Calculated properties

When a Mn-for-Ga substitution in InGaZnO4 (space group P2/m, No. 10) (Ga and Zn ordered in rows, charge +1, spin 3/2, about Cs symmetry) is calculated with PBEsol on HSE06 geometries, the total net spin on gallium atoms is 0.03 electrons, the total net spin on indium atoms is 0.01 electrons, the total net spin on manganese atoms is 2.64 electrons, the total net spin on oxygen atoms is 0.30 electrons and the total net spin on zinc atoms is 0.01 electrons.
When a vacancy of Ga next to a vacancy of O in β-Ga2O3 (space group C2/m) (charge 0, spin 1/2, on the Ga site with 4 O at a mean 1.84 Å and the O site with 3 Ga at a mean 1.91 Å, about Cs symmetry) is calculated with DD-PBE0 on HSE06 geometries, the total net spin on gallium atoms is -0.01 electrons and the total net spin on oxygen atoms is 1.01 electrons.
When a complex of a vacancy on the Ga sublattice and a Si-for-Ga substitution in alpha-GaN (charge -1, spin 1/2, about C1 symmetry) is calculated with PBEsol on HSE06 geometries, the total net spin on gallium atoms is 0.01 electrons, the total net spin on nitrogen atoms is 0.99 electrons and the total net spin on silicon atoms is 0.00 electrons.